Computed values

We ran r²SCAN-D4//ωB97X-D3(BJ) on the gas-phase dissociative ionization e⁻ + ZnMe(iBu) → Zn(iBu)⁺ + CH3 + 2 e⁻ (remark: not checked against measurements) and found that its reaction threshold energy from thermochemistry at 0 K is 9.70 eV.

We ran r²SCAN-D4//ωB97X-D3(BJ) on gaseous InH2(tBu) (name: (tert-butyl)dihydridoindium) (remark: not checked against measurements) and found that its vertical ionization potential is 8.24 eV, its first adiabatic ionization energy is 7.27 eV, its E(neutral) − E(anion) with both at the neutral equilibrium geometry is 0.35 eV, its adiabatic electron affinity (EA_a) is 0.72 eV and its vertical detachment energy (VDE) of the anion is 1.33 eV.

When the gas-phase reaction Ga(iPrCp) → Ga + iPrCp is calculated with a collision-limit estimate on ωB97M-V//PBE0-D3(BJ) (remark: not checked against measurements), the log10 of an upper bound on the high-pressure rate constant in s⁻¹ at 200 °C is -20.5, the log10 of an upper bound on the high-pressure rate constant in s⁻¹ at 300 °C is -13.9 and the log10 of an upper bound on the high-pressure rate constant in s⁻¹ at 400 °C is -9.3.

We ran HSE06 ΔSCF on r²SCAN+rVV10 geometries on a C atom (in C6H19HfN4; bonded to 3 H and N; one of 2 alike) of the adsorbed product of the step O-Hf(NEtMe)3* + N2H4 → O-Hf(NEtMe)2(NHNH2)* + HNEtMe (earlier: Hf(NEtMe)4 binds at O-H and loses NEtMe as HNEtMe) on SiO2(101) (α-cristobalite, single SiOH: 4.9 nm⁻²) (adsorbed at a surface density of 0.61 × 10¹⁴ per cm²) (remark: its lab check passed, but had no case like this; the product may have lower forms) and found that its C 1s XPS binding energy referred to the vacuum level of the surface before adsorption and calibrated to a single measured peak is 290.90 eV.

When CF2O adsorbed on Rh(111) is calculated with rev-vdW-DF2 (remark: this method missed its lab check), the E_ads (negative if bound) is -0.57 eV and the formation energy w.r.t. H2O(g) + CH4(g) + HF(g) + H2(g) is 2.19 eV.

When the gas-phase reaction As(OEt)3 → As(OEt)2 + OEt is calculated with a collision-limit estimate on ωB97M-V//PBE0-D3(BJ) (remark: not checked against measurements), the log10 of an upper bound on the high-pressure rate constant in s⁻¹ at 200 °C is -14.8, the log10 of an upper bound on the high-pressure rate constant in s⁻¹ at 300 °C is -8.6 and the log10 of an upper bound on the high-pressure rate constant in s⁻¹ at 400 °C is -4.2.

When rutile-phase TiO2 containing 1 Ba in place of Ti and 2 F in place of O per 16 formula units (stress-free P1 cell, most stable atomic arrangement found, axes from the ideal rutile unit cell (a ≤ b)) is calculated with DFT (PBEsol) (remark: not checked against measurements; the rutile cell is partly reconstructed; the rutile cell can't hold a distortion that may lower it), the unit-cell edge length a is 4.667 Å, the unit-cell dimension b is 4.670 Å, the c-axis length is 3.019 Å, the V_f.u. is 32.89 Å3 and the greatest deviation of any interaxial angle from 90° is 1.2 deg.

We ran scalar-relativistic r²SCAN on an isolated neutral Sc–Cu atom pair (vs. E_cm, classical scattering on the repulsive part of V(r), lowest state found) (remark: not checked against measurements) and found that its σ_MT(E = 100 eV) is 3.17 Å², its σ_MT(E = 300 eV) is 1.91 Å², its σ_MT(E = 1000 eV) is 1.02 Å² and its σ_MT(E = 3000 eV) is 0.519 Å².

We ran r²SCAN+rVV10 on rescaled PBEsol geometries on the (6 5 -1) face of NiAl (Pm-3m) (unreconstructed (110) vicinal) (remark: not checked against measurements) and found that its WF is 4.75 eV.

When CH3CH(ads) → CH2CH(ads) + H(ads) on CoAl(110) with mixed Al/Co termination is calculated with harmonic transition-state theory on RPBE//rev-vdW-DF2, the log10(k_1/s⁻¹), forward step, T = 200 °C is 7.5, the log10(k_1/s⁻¹), forward step, T = 300 °C is 8.2, the log10(k_1/s⁻¹), forward step, T = 400 °C is 8.8 and the log10 of the reverse rate constant in s⁻¹ at 300 °C, per site at unit coverages is 5.6.

When F(ads) on Ru(0001) predosed with I to 5.9 atoms per nm² (1.02 nm² surface supercell) is calculated with rev-vdW-DF2, the q_ads (Bader) is -0.64 e, the adsorption-induced work function change is 0.17 eV and the harmonic ν_max of the adsorbate is 460 cm^-1.

We ran scalar-relativistic ωB97M-V on an isolated neutral Cu–Cs atom pair (lowest state found, referenced to the free atoms) (remark: not checked against measurements; the basis may hold a barely bound electron too tightly) and found that its interatomic potential at 0.4 Å is 4518.6 eV.

We ran DFT (r2SCAN) on Cl trapped at a vacancy of Si in TiSi2 (Fddd) (Cl next to 5 Ti and 9 Si, including the vacancy's formation, Cl taken from HCl with release of H2, removed Si referred to the pure element) (remark: not checked against measurements) and found that its solution energy E_sol excluding zero-point energy is 1.99 eV and its E_sol (with ZPE) is 1.99 eV.

When Hf_Si at the ESF on the (111) plane in SiC (F-43m) (charge state 0) is calculated with PBEsol on r²SCAN geometries (remark: not checked against measurements), the E_seg at the site nearest the fault plane, negative for binding is -0.150 eV.

When the gas-phase dissociative ionization e⁻ + Hf(MeCp)Me → HfMe + MeCp⁺ + 2 e⁻ is calculated with r²SCAN-D4//ωB97X-D3(BJ) (remark: not checked against measurements; a ground state's spin is unsure), the reaction threshold energy from thermochemistry at 0 K is 12.13 eV.

When Si-terminated fluorite NiSi2(111) under a thin melt-quenched TiN layer (layer of 44 atoms per nm², mean of 2 samples, cut with its top layer 0.78 Å above the next (Ni) layer, 151 Å² surface cell) is calculated with PBEsol + Boltzmann transport (remark: the same calculation in r2SCAN missed its lab check on pure metals; a learned potential made the layer; so thin a layer can crystallize, which makes the result depend on the cell), the diffuse scattering fraction 1 - p (0 for specular scattering) is 0.772 and the (ρ − ρ_bulk)·d per surface of a thick film is 21.87 μΩ cm nm.

We ran r²SCAN+rVV10 on the reaction Ti* + Hhfac(g) → Ti(hfac)* + H* (on O) at a top Ti atom (originally bonded to 5 O) on clean anatase TiO2(101) (surface unit cell of 1.55 nm²) (remark: not checked against measurements) and found that its ligand uptake energy (negative = exothermic) is -1.53 eV.

When Os on Hf's site in monoclinic HfO2 (P21/c) (net spin 2 μB at charge +2 and 3 μB at charge +1) is calculated with hybrid DFT (HSE06) (remark: a lower electronic state was found; such values missed their lab check), the Franck–Condon relaxation energy in charge state +2 after a vertical transition from charge state +1 is 1.35 eV, the Huang–Rhys factor in charge state +2, starting from the geometry of charge state +1 is 37, the effective mode energy in charge state +2, one-dimensional +2/+1 configuration coordinate is 32 meV, the Franck–Condon relaxation energy in charge state +1 after a vertical transition from charge state +2 is 1.71 eV, the Huang–Rhys factor in charge state +1, starting from the geometry of charge state +2 is 68 and the effective mode energy in charge state +1, one-dimensional +2/+1 configuration coordinate is 22 meV.

When the reaction 1/2 H2(g) → H(surface) on bare AlN(10-10) following hydrogen adsorption, 8.6 × 10¹⁴ cm⁻² H added (surface unit cell of 0.93 nm²) is calculated with RPBE//r²SCAN+rVV10 (remark: not checked against measurements), the mean ΔE_rxn from zero up to this coverage is -0.74 eV and the coverage-averaged reaction energy, 6.5 nm⁻² → this coverage is -0.78 eV.

When O-deficient, Ca-doped monoclinic ZrO2 (P21/c), 6.25% of cation sites holding Ca and 3.12% of O sites empty for charge neutrality (in-plane cell vectors of the polar phase's (111) plane scaled by +2% biaxial strain, own orientation of lowest energy, one special quasi-random Zr30Ca2O62 cell) is calculated with r²SCAN+rVV10, the effective CN of Ca is 5.8, the average bond length of Ca is 2.271 Å, the effective CN of Zr is 6.5, the average bond length of Zr is 2.135 Å, the effective CN of O is 3.3 and the average bond length of O is 2.138 Å.

When gaseous PtO(OH)2 (name: dihydroxooxoplatinum) is calculated with B2GP-PLYP-D3(BJ)//ωB97X-D3(BJ), the singlet–triplet electronic energy gap (E_T − E_S) is 0.87 eV.

When the gas-phase reaction SnMe3(OEt) → SnHMe3 + MeCHO is calculated with transition-state theory on r²SCAN-D4//PBE0-D3(BJ) (remark: not checked against measurements), the log10 k∞ (s⁻¹) at 200 °C is -7.7, the log10 k∞ (s⁻¹) at 300 °C is -4.0 and the log10 k∞ (s⁻¹) at 400 °C is -1.4.

When NMe3 adsorbed on Ir(111), with a quarter layer of O in fcc hollows (2×2) (0.98 intact molecules per nm²) is calculated with rev-vdW-DF2 (remark: not checked against measurements), the adsorption energy E_ads (negative = exothermic) is -1.40 eV.

We ran rev-vdW-DF2 on SiCl2SiCl3* → SiCl3* + SiCl2* on the Sc/Si-terminated ScSi(010) surface (lattice parameters c < a < b) (remark: not checked against measurements; a bond is so stretched that an adsorbate may be little more than its pieces; the program warned about an electronic state) and found that its ΔE of reaction with adsorbates at infinite separation is -1.05 eV.